Computed values

We ran SOGGA on a neutral oxygen interstitial defect (O_i) in Ni6Zn2Ge [P-62m] (relative to the pure elements, supercell of 27 atoms) (remark: doubtful: it includes the strain energy of another functional's geometry) and found that its defect formation energy is 0.33 eV.

When a neutral selenium-on-tellurium antisite (Se_Te) (site 1 of 2) in Hf4SSe5Te2 [P3m1] (relative to the pure elements, supercell of 36 atoms) is calculated with rev-vdW-DF2, the defect formation energy is -0.81 eV.

When a neutral antimony-on-indium antisite (Sb_In) (site 3 of 6) in In6Ga2As7Sb [Cm] (relative to the pure elements, supercell of 48 atoms) is calculated with r2SCAN, the defect formation energy is 2.18 eV.

We ran HSE06 on a neutral boron monovacancy (V_B) in YPt6B2 [P6/mmm] (relative to the pure elements, supercell of 54 atoms) (remark: doubtful: it includes the strain energy of another functional's geometry) and found that its defect formation energy is 1.74 eV.

We ran MS1 on a neutral barium monovacancy (V_Ba) in BaPtIrGe2 [I-4m2] (relative to the pure elements, supercell of 25 atoms) (remark: doubtful: it includes the strain energy of another functional's geometry) and found that its defect formation energy is 2.45 eV.

When a neutral In-on-As antisite in In3P2As [Pmm2] (24-atom cell, from the pure elements) is calculated with PBEsol (remark: doubtful), the defect formation energy is 2.14 eV.

We ran r2SCAN on a neutral aluminum monovacancy (V_Al) in Cu2GaAlTe4 [I-42m] (relative to the pure elements, supercell of 32 atoms) (remark: doubtful) and found that its defect formation energy is 2.11 eV.

We ran r2SCAN on a neutral O vacancy in Sr2Sb2O2S3 [C2/m] (27-atom cell, from the pure elements) and found that its defect formation energy is 4.03 eV.